Computed values

With MACE-MPA-0+D3(BJ) (machine-learned potential), we obtain for HfZrTi$_{2}$O$_{8}$ (Pmm2) a ΔE$_{f}$ of -3.33 eV/atom.